First-principles data

Q: What does r2SCAN-D4/SMD//B3LYP-D4 with no outer waters and a literature proton hydration energy give for the aqueous half-reaction [WOCl2(OH)(H2O)2] + e⁻ ⇌ [WCl2(OH)3(H2O)]⁻ (remark: the same calculation in ωB97M-V/SMD missed its lab check; the method's mean absolute error on like measurements is 0.26 V)?
A: The standard reduction potential on the SHE scale is -0.85 V.

Task: estimate the PBE0-D3(BJ)/SMD//B3LYP-D4 with no outer waters and a literature proton hydration energy result for the aqueous half-reaction [VOF3(OH)(H2O)]⁻ + e⁻ ⇌ [VOF3(OH)]²⁻ + H2O (remark: the same calculation in ωB97M-V/SMD missed its lab check; the method's mean absolute error on like measurements is 0.38 V).
Answer: standard reduction potential on the SHE scale 0.40 V

Task: estimate the ωB97M-V/C-PCM//B3LYP-D4 with no outer waters and a literature proton hydration energy result for the aqueous reduction [Cu(CH$_5$N)(H$_2$O)$_5$]²⁺ + e⁻ → [Cu(CH$_5$N)(H$_2$O)$_3$]⁺ + 2 H$_2$O (ligand, in any protonation state: methylamine) (remark: the same calculation in ωB97M-V/SMD missed its lab check).
Answer: standard reduction potential on the SHE scale 0.83 V

Q: What does PBE0-D3(BJ)/SMD//B3LYP-D4 with 12 explicit outer waters give for the 1−/2− redox pair of [TiF$_5$(H$_2$O)] in aqueous solution (remark: the method's mean absolute error on like measurements is 0.19 V)?
A: The standard reduction potential on the SHE scale is -0.60 V.

Task: estimate the LC-ωPBE-D3(BJ)/SMD//B3LYP-D4 with no outer waters and a literature proton hydration energy result for the couple [WOF$_3$(OH)(H$_2$O)]⁻(aq)/[WF$_3$(OH)$_3$]²⁻(aq) (remark: the same calculation in ωB97M-V/SMD missed its lab check; the method's mean absolute error on like measurements is 0.44 V).
Answer: standard reduction potential on the SHE scale -1.48 V

Q: What does ωB97M-V/C-PCM//B3LYP-D4 with no outer waters and a literature proton hydration energy give for the 0/−1 couple [VOF(OH)(H$_2$O)$_3$]/[VF(OH)$_3$(H$_2$O)]⁻ in water, with H$_2$O released (remark: the same calculation in ωB97M-V/SMD missed its lab check)?
A: The standard reduction potential on the SHE scale is 0.13 V.

Q: What does ωB97M-V/SMD//B3LYP-D4 with no outer waters give for the 1e⁻/1H⁺ reduction of [WO$_2$F$_3$(OH)]²⁻ to [WOF$_3$(OH)$_2$]²⁻ in water (remark: this method missed its lab check; the method's mean absolute error on like measurements is 0.49 V)?
A: The standard reduction potential on the SHE scale is -0.47 V.